When AcK2SbSe4 (P2/m, #10) is calculated with HSE06, the calculated Eg is 1.8 eV. We ran mBEEF on Ca4Sr2TeSe5 (C2, #5) (+2.25% shear strain between [100] and [010]) and found that its calculated Eg is 2.7 eV. When VWSe3Te (P3m1) (on the lattice of TaWSe3Te) is calculated with PBEsol+DMFT, the calculated Eg is 0.0 eV. We ran rVV10 on InNi2F8 (C2/m, #12) (remark: not the ground state) and found that its calculated Eg is 0.0 eV. When Zn5LaP (P4/mmm, #123) is calculated with HSE06, the calculated Eg is 0.0 eV. We ran r2SCAN+D3(BJ) on RbCdYBr5Cl (P1) (-1% uniaxial strain along [001]) and found that its calculated Eg is 4.0 eV. We ran HISS on alpha-Mg2C3 (+2.25% shear strain between [001] and [010]) and found that its calculated Eg is 2.8 eV. We ran HSE06 on Ga2AlCa (Cmcm, #63) and found that its calculated Eg is 0.0 eV.